DFT results

Within r2SCAN, SrNi4P2 (strontium nickel phosphide) (space group Cmmm, orthorhombic) is found to have an enthalpy of formation of -0.6 eV atom⁻¹.
Within MACE-MPA-0 (machine-learned potential), intermetallic NbWMo4 (space group Cmm2, orthorhombic) is found to have an enthalpy of formation of 0.0 eV atom⁻¹.